tetragonal PdMn (P4/mmm, #123) by DFT (LDA) (remark: doubtful: the run may have ended in a false, metastable or unconverged electronic or spin state) -> DOS within ~0.4 eV of EF 0.729 states/eV per atom, maximum spin magnetic moment on a single atom 3.254 μ_B [expt.: PdMn (CuAuI type, P4/mmm): ordered moment 4.4 μB (for Mn, 298 K, neutron diffraction)]
orthorhombic W2MoReSe8 (Pmm2, #25) by rev-vdW-DF2 -> DOS within ~0.4 eV of EF 0.227 states/eV per atom
orthorhombic NbW3S8 (Pmm2, #25), at p = 8 GPa by r2SCAN+D3(BJ) -> DOS within ~0.4 eV of EF 0.210 states/eV per atom
cubic Nb2CN (Fd-3m, #227) by DFT-r2SCAN -> DOS within ~0.4 eV of EF 0.339 states/eV per atom
orthorhombic TaWMo2Se8 (Pmm2, #25), under biaxial strain of +3% in the (010) plane, other dimensions fixed by PBE+D3(BJ) (remark: doubtful) -> DOS within ~0.4 eV of EF 0.261 states/eV per atom
FeMnPtNi (Pmmm), +2% biaxial strain in the (001) plane by DFT-PBE -> DOS within ~0.4 eV of EF 0.806 states/eV per atom, maximum spin magnetic moment on a single atom 3.591 μ_B
monoclinic SnGeSe4 (P2_1/c, #14), uniaxial strain ε = -0.8% along [010] by DFT-PBEsol (remark: doubtful) -> DOS within ~0.4 eV of EF 0.232 states/eV per atom
ZrWN2 (P-6) by rVV10 -> DOS within ~0.4 eV of EF 0.161 states/eV per atom